Computed values

| Crystal | Space group | Case | Theory | WF [eV] |
|---|---|---|---|---|
| orthorhombic La₃Pt₃P₂(110) slab | Cmcm, No. 63 | 7.8 Å film | DFT-LDA | 3.98 |